Computed values

transition-state theory on rev-vdW-DF2//r2SCAN+rVV10 (no better than guessing on published processes) run on clean W(110) compared with amorphous SiO2 with an OH density of 4.1 nm⁻², initial uptake of HfCl4 after the inhibitor isopropanol (100 Pa; a layer with a one-molecule gap in each cell wherever it stays), precursor at 10 Pa (remark: this method missed its lab check on sticking probabilities; first steps on ideal surfaces, not a film's selectivity; one patch of a glass that a learned potential made; the slab has a lower form; this approach missed its lab check on selectivity; uptake on SiO2 is rough; uptake on W(110) is rough) finished: log10 of the uptake rate on W(110) over that on SiO2 (150 °C) = 0.1, log10 of the uptake rate on W(110) over that on SiO2 (250 °C) = 0.4, log10 of the uptake rate on W(110) over that on SiO2 (350 °C) = 0.5